Q: What does PBEsol+DMFT give for Cu_Ag (3-fold site) in Bi2Ag5O6 (P-31m) (substitution level 1/15)?
A: The maximum long-time d-shell magnetic moment in the paramagnetic phase is 0.878 Bohr magnetons and the largest equal-time local magnetic moment of any d shell is 0.984 Bohr magnetons.

Q: What does PBEsol+DMFT give for Ni2Pt3Co3(100) surface (Immm) (t_film = 5.4 Å)?
A: The maximum long-time d-shell magnetic moment in the paramagnetic phase is 1.881 Bohr magnetons and the largest equal-time local magnetic moment of any d shell is 1.994 Bohr magnetons.

Task: estimate the PBEsol+DMFT result for Ga4Mn2MoTa5C4 (P3m1) (middle dopant–dopant configuration).
Answer: maximum long-time d-shell magnetic moment in the paramagnetic phase 0.900 Bohr magnetons and largest equal-time local magnetic moment of any d shell 2.082 Bohr magnetons

Task: estimate the PBEsol+DMFT result for RhIr2Sc4 (R-3m).
Answer: maximum long-time d-shell magnetic moment in the paramagnetic phase 0.032 Bohr magnetons, largest equal-time local magnetic moment of any d shell 1.164 Bohr magnetons and quasiparticle mass enhancement factor m*/mb 1.004

Task: estimate the PBEsol+DMFT result for neutral Vac_Mg in Ni4TiMg (F-43m) (supercell of 24 atoms).
Answer: maximum long-time d-shell magnetic moment in the paramagnetic phase 0.093 Bohr magnetons and largest equal-time local magnetic moment of any d shell 1.661 Bohr magnetons

Q: What does PBEsol+DMFT give for Fe2Al3Si (Fd-3m)?
A: The maximum long-time d-shell magnetic moment in the paramagnetic phase is 0.240 Bohr magnetons and the largest equal-time local magnetic moment of any d shell is 1.644 Bohr magnetons.

Q: What does PBEsol+DMFT give for C_N (site 5 of 8) in NbTiCr2N4 (P1) (substitution level 1/16)?
A: The maximum long-time d-shell magnetic moment in the paramagnetic phase is 2.558 Bohr magnetons and the largest equal-time local magnetic moment of any d shell is 2.858 Bohr magnetons.

Task: estimate the PBEsol+DMFT result for N_C in CoGdC (P4_2/mmc) (substitution level 1/8).
Answer: maximum long-time d-shell magnetic moment in the paramagnetic phase 0.677 Bohr magnetons and largest equal-time local magnetic moment of any d shell 1.563 Bohr magnetons

Task: estimate the PBEsol+DMFT result for Rb2NiCl5 (I4mm).
Answer: maximum long-time d-shell magnetic moment in the paramagnetic phase 1.029 Bohr magnetons and largest equal-time local magnetic moment of any d shell 1.387 Bohr magnetons

Task: estimate the PBEsol+DMFT result for a (110) film of Co5Pt4 (about 11 Å thick ({100} on the underlying cubic axes)).
Answer: maximum long-time d-shell magnetic moment in the paramagnetic phase 1.538 Bohr magnetons, largest equal-time local magnetic moment of any d shell 1.883 Bohr magnetons and quasiparticle mass enhancement factor m*/mb 3.177

Q: What does PBEsol+DMFT give for a vanadium-on-tantalum substitution in GaMn2Ta (P4/mmm) (substitution level 1/8)?
A: The maximum long-time d-shell magnetic moment in the paramagnetic phase is 1.391 Bohr magnetons and the largest equal-time local magnetic moment of any d shell is 2.352 Bohr magnetons.

Task: estimate the PBEsol+DMFT result for Ni2PdCo(110) surface (P4/mmm) (t_film = 5.4 Å).
Answer: maximum long-time d-shell magnetic moment in the paramagnetic phase 1.800 Bohr magnetons and largest equal-time local magnetic moment of any d shell 1.939 Bohr magnetons